DFT results

* Hf2IrAl3(10-10) surface (space group P6_3/mmc, no. 194), 9.0 Å film: DFT-r2SCAN work function Φ 3.85 eV
* Y2RhNiAl (space group Imm2), (100) surface, 6.2 Å film: r²SCAN+rVV10 work function Φ 3.43 eV
* V9W (space group P21/m), (010) surface, 6.3 Å film: WC work function Φ 4.50 eV
* TiV2Ir (space group F-43m), (110) surface, 6.4 Å film: DFT-PBEsol work function Φ 4.58 eV
* NbMo3S8 (space group Cm, no. 8), two-dimensional crystal, 2 layers: rVV10 work function Φ 6.04 eV
* PdNi3(11-20) surface (space group R-3m, no. 166), 5.1 Å film: vdW-DF2 work function Φ 5.05 eV
* IrAuSn4(101) surface (space group P4/mmm, no. 123), 15.0 Å film: DFT-r2SCAN work function Φ 4.27 eV
* Au2Ga2Sb(0001) surface (space group P6_3/mmc, no. 194), 12.8 Å film: MGGAC work function Φ 4.42 eV
* Pd2NiAu3Sn6(110) surface (space group C2/m, no. 12), 4.0 Å film: DFT-HSE06 work function Φ 4.31 eV
* MgZrNi2(010) surface (space group Amm2, no. 38), 8.4 Å film: DFT-HSE06 work function Φ 3.66 eV
* LaZnSi(11-20) surface (space group P-6m2, no. 187), 10.4 Å film: AM05 work function Φ 2.95 eV
* TaMoS2Te2 (space group Pm, no. 6), two-dimensional crystal, 2 layers: DFT-HSE06 (remark: doubtful) work function Φ 5.21 eV